| Formula | Space group | Case | Theory | Remark | ⁹¹Zr anisotropic hyperfine coupling constant b (A∥ = a + 2b) [MHz] |
|---|---|---|---|---|---|
| monoclinic ZrO2 | P2_1/c | titanium atom occupying a zirconium lattice site adjacent to an oxygen interstitial, charge +1, spin 1/2, about C1 symmetry, nucleus: Zr with 8 O at 2.05 to 2.78 Å, 2.78 Å from the atom with the most spin | hybrid DFT (HSE06) | the isotropic part lacks core polarization | -1.65 |
| ZrHfO4 | Pc | nitrogen atom occupying an oxygen lattice site adjacent to a scandium atom occupying a hafnium lattice site, polar orthorhombic phase, Hf and Zr in alternate (001) planes, charge +1, spin 1/2, on the O site with 2 Hf and 1 Zr at a mean 2.11 Å, about C1 symmetry, nucleus: Zr with 7 O at 2.04 to 2.44 Å, 3.25 Å from the atom with the most spin | r²SCAN on HSE06 geometries | the isotropic part lacks core polarization; in a test radical the isotropic part was over 25% off the all-electron value | -2.13 |